Simulation summary

Formula, Symmetry, Case, Method, Remark, Isotropic part of the zinc-67 hyperfine coupling [MHz], Axial component (A∥ − A_iso)/2 of the ⁶⁷Zn hyperfine tensor [MHz]
wurtzite ZnO, P6_3mc, "complex of copper replacing zinc and sulfur replacing oxygen, charge 0, spin 1/2, about Cs symmetry, nucleus: Zn with 3 O at 1.96 Å and 1 S at 2.25 Å, 3.66 Å from the atom with the most spin, mean of 2 alike", HSE, the isotropic part lacks core polarization, -2.29, -0.20
wurtzite AlN, P63mc, "Ga on Al's site next to Zn on Al's site, charge +1, spin 1, about Cs symmetry, nucleus: Zn with 4 N at 1.92 to 2.15 Å, part of the defect, 2.15 Å from the atom with the most spin", HSE, the isotropic part lacks core polarization, -68.1, -2.15